{"compound": "ordered Mg0.5Zn0.5O", "space_group": "P4/mmm, No. 123", "system": "-1% [100] uniaxial strain", "method": "DFT-LDA", "mean electron mass [electron masses]": 0.26}
{"compound": "Ca2HfZrO6", "space_group": "I4/m, No. 87", "system": "keeping the Sr2HfZrO6 lattice", "method": "GGA-PBE", "calculated smallest direct gap [eV]": 3.982}
{"compound": "MoAg", "space_group": "R-3m, No. 166", "method": "MACE-MPA-0 (machine-learned potential)", "shear modulus (Hill average) [GPa]": 25.15, "Young's modulus (Hill average) [GPa]": 71.45, "energy relative to the Cmmm structure [meV/atom]": 42.24, "Poisson's ratio (Hill average)": 0.420, "longitudinal speed of sound in a polycrystal [km/s]": 4.219, "transverse speed of sound in a polycrystal [km/s]": 1.564}
{"compound": "melilite-type Ba2MnGe2O7", "method": "PBE+U", "lattice constant a [Å]": 8.603, "lattice constant c [Å]": 5.593, "measured": "a = 8.52, c = 5.53 Å (tetragonal, ceramic)"}
{"compound": "LuScTa2O8", "space_group": "P2, No. 3", "method": "GGA-PBEsol", "remark": "doubtful", "hole mass (harmonic mean over directions) [m_e]": 2.071}
{"compound": "ordered InP0.6As0.4", "space_group": "R3m, No. 160", "method": "DFT-LDA", "remark": "doubtful: it includes the strain energy of another functional's geometry", "energy of formation [eV per atom]": -0.18}
{"compound": "BaPbZr2O6", "space_group": "Amm2, No. 38", "method": "GGA-PBE", "remark": "doubtful: it includes the strain energy of another functional's geometry", "energy of formation [eV per atom]": -2.83}
{"compound": "1T-SnSe2", "space_group": "P-3m1", "system": "+0.5% uniaxial strain along [11-20]", "method": "PBE+D3", "lowest optical phonon at the zone centre (negative if imaginary) [cm⁻¹]": 119.8}